First-principles data

When In substituting for Zn in EuZn2Sb2 [P-3m1] (under -2% of biaxial strain in the (0001) plane (on the ordered crystal's own axes), 1 in 12) is calculated with PBEsol (remark: doubtful), the density of states within about 0.4 eV of the Fermi level is 0.942 states/eV per atom.
We ran AM05 on Zr15C11NO3 [Cm] and found that its density of states within about 0.4 eV of the Fermi level is 0.306 states/eV per atom.
When Ag substituting for In in rock-salt InP [Fm-3m] (3.7% Ag) is calculated with HSE03 (remark: doubtful), the density of states within about 0.4 eV of the Fermi level is 0.353 states/eV per atom.
We ran r2SCAN on tetragonal Ti3Hf2CN4 [I4mm] and found that its density of states within about 0.4 eV of the Fermi level is 0.361 states/eV per atom.
When a palladium-on-nickel substitution (site 1 of 4) in tetragonal Fe-Co-Ni compound Fe4CoNi11 [P4/mmm] (4.55% Pd doping) is calculated with PBEsol, the density of states within about 0.4 eV of the Fermi level is 0.835 states/eV per atom, the spin polarisation near the Fermi level is -56.43 %, the net spin moment of the cell is 39.98 μB and the largest spin moment on one atom is 2.912 μB.
When Hf substituting for Ti (site 1 of 3) in Ti5RuFe4 [P4/mmm] (1 in 20) is calculated with MS-B86bl, the density of states within about 0.4 eV of the Fermi level is 0.306 states/eV per atom.
When cubic V-W compound V3W5 [Im-3m] is calculated with MS0, the density of states within about 0.4 eV of the Fermi level is 0.608 states/eV per atom.
When orthorhombic UCrC2 (uranium chromium carbide) [Pnma] is calculated with r2SCAN, the density of states within about 0.4 eV of the Fermi level is 0.950 states/eV per atom.
When a zirconium-on-iron substitution (4-fold site) in magnetite (ferrosoferric oxide) [Fd-3m] (substituted fraction x = 1/12) is calculated with r2SCAN, the density of states within about 0.4 eV of the Fermi level is 0.447 states/eV per atom, the spin polarisation near the Fermi level is -99.99 %, the net spin moment of the cell is 50 μB and the largest spin moment on one atom is 3.894 μB.
We ran LDA (VWN) on Hf substituting for Mo (next to 2 Mo and 6 V) in V3Mo4 [R-3] (1 in 16) and found that its density of states within about 0.4 eV of the Fermi level is 0.836 states/eV per atom.
When a neutral F vacancy (4-fold site) in K2NaCdF6 [I4/m] (30-atom cell) is calculated with r2SCAN (remark: doubtful: the average over energy may be far from the value at the Fermi level itself, and can even change the other way), the density of states within about 0.4 eV of the Fermi level is 0.475 states/eV per atom.
When a rhenium-on-manganese substitution (site 1 of 3) in rhombohedral Mn-Ga compound MnGa [R-3m] (substituted fraction x = 1/13) is calculated with HSE06, the density of states within about 0.4 eV of the Fermi level is 0.414 states/eV per atom, the spin polarisation near the Fermi level is -39.17 %, the net spin moment of the cell is 43.3 μB and the largest spin moment on one atom is 3.888 μB.
When a neutral rhodium antisite on the cobalt site in tetragonal Rh-Co-Al compound Rh2CoAl4 [P4/mmm] (supercell size: 28 atoms) is calculated with r²SCAN+rVV10, the density of states within about 0.4 eV of the Fermi level is 0.407 states/eV per atom.
We ran r²SCAN+rVV10 on a carbon-on-nitrogen substitution (next to 1 Y and 5 Zr) in tetragonal YZr2N3 (yttrium zirconium nitride) [I4/mmm] (substituted fraction x = 1/15) and found that its density of states within about 0.4 eV of the Fermi level is 0.236 states/eV per atom.
When a chlorine-on-sulfur substitution (site 2 of 2) in rhombohedral Y8C3NS4 [R-3m] (substituted fraction x = 1/8) is calculated with r²SCAN+rVV10+SOC, the density of states within about 0.4 eV of the Fermi level is 0.183 states/eV per atom.
We ran BEEF-vdW on hexagonal Sr5As3 (strontium arsenide) [P6_3/mcm] and found that its density of states within about 0.4 eV of the Fermi level is 0.260 states/eV per atom.